* hexagonal BN, complex of nitrogen-site oxygen and a hydrogen interstitial, at the measured lattice, charge +1, spin 1/2, about Cs symmetry, nucleus: N with 3 B at 1.46 Å, 1.81 Å from the atom with the most spin: PBEsol on HSE06 geometries a_iso(¹⁴N) 17.0 MHz, ¹⁴N dipolar HFCC A_dip (A∥ = A_iso + 2A_dip) 7.89 MHz, ¹⁴N quadrupole coupling constant e²qQ/h 1.03 MHz, N↑ − N↓ in the atom's Voronoi cell 0.146 electrons
* wurtzite AlN, complex of aluminum-site calcium and aluminum-site gallium, charge +1, spin 1, about C1 symmetry, nucleus: N with 3 Al at 1.91 to 1.94 Å and 1 Ca at 2.23 Å, 3.75 Å from the atom with the most spin: r²SCAN on HSE06 geometries (remark: in a test radical the isotropic part was over 25% off the all-electron value) a_iso(¹⁴N) 20.6 MHz, ¹⁴N dipolar HFCC A_dip (A∥ = A_iso + 2A_dip) 16.7 MHz